DFT results

Formula, Symmetry, Case, Functional, Result
Ca5Pb2SbBr16, P1, -, HSEsol, E_f -1.66 eV/atom
Sc2GeTe4, R-3m, -, r²SCAN, net magnetization 0.00 μ_B/atom
Ca2Pd3Ge, R-3m, -, r²SCAN+rVV10, volumetric mass density 7.09 g/cm³; energy above the lowest-energy combination of other phases -24 meV/atom; cohesive energy 4.44 eV/atom; N(EF) 0.26 per eV per atom
HfWRe, I4mm, -, r²SCAN, volumetric mass density 17.89 g/cm³; cohesive energy 7.51 eV/atom; N(EF) 0.358 per eV per atom
GaGeTe (gallium germanium telluride), R-3m, -, r²SCAN, E_f -0.30 eV/atom
CaZn2P2, P-3m1, -, "the study of doping limits (r²SCAN, against HSE06's band edges)", "n-type doping limit below the CBM 0.119 eV; Fermi-level limit for hole doping, measured upward from the top of the valence band -0.78 eV"
La2NiRh2, Cmce, -, r²SCAN, E_f -0.61 eV/atom
Ca2AgSbO6, P2_1/m, -, HSE06, theoretical smallest valence-to-conduction band separation at the same k-point 1.81 eV
VCr2C2, Cmcm, (130) surface plane, r²SCAN+rVV10, surface formation energy 2.37 J/m²
IrF3 (iridium trifluoride), R-3c, -, r²SCAN+rVV10, theoretical electronic band gap 1.72 eV
FeZn2, Cmcm, -, r²SCAN, net magnetization 0.85 μ_B/atom
Y4Zn3In, R-3m, (11-20) surface plane, r²SCAN, "molecular NH3 adsorption energy (DFT, r2SCAN) -1.07 eV"